Calculated properties

* BeZn3Te4 (P-43m, no. 215): DFT-HSE06 calculated band-gap energy 2.67 eV